According to GGA-PBEsol, a foreign Co atom on the (111) crystal face of Ir (#225) (vicinal (332) face without reconstruction, 12.5 Å terraces separated by close-packed B ledges (triangular microfacets), one ledge-attached Co adatom per 8.1 Å of ledge) has a height relative to the unrelaxed step edge of -0.25 Å, a Δx from the unrelaxed step edge (+x towards the lower terrace) of 2.11 Å and a shortest Co-Ir interatomic distance of 2.41 Å.
At the GGA-PBEsol level, a foreign Al atom on the (111) crystal face of Co (#225) (vicinal (332) face without reconstruction, 11.3 Å terraces separated by close-packed B ledges (triangular microfacets), one ledge-attached Al adatom per 7.3 Å of ledge) shows a height relative to the unrelaxed step edge of -0.07 Å, a Δx from the unrelaxed step edge (+x towards the lower terrace) of 2.10 Å and a shortest Al-Co interatomic distance of 2.42 Å.
According to GGA-PBEsol, B atom adsorption on the (0001) surface of Ru (#194) (unreconstructed, with the B step (close-packed, with a triangular microfacet), on the vicinal (01-19) surface with terraces 10.5 Å wide on average, between A and B steps in turn, one B per 8.1 Å of step, with B at the step, in an fcc hollow, bonded to 2 Ru of the step's edge and 1 Ru of the terrace) has a height relative to the unrelaxed step edge of 1.18 Å, a Δx from the unrelaxed step edge (+x towards the lower terrace) of -0.69 Å and a shortest B-Ru interatomic distance of 2.00 Å.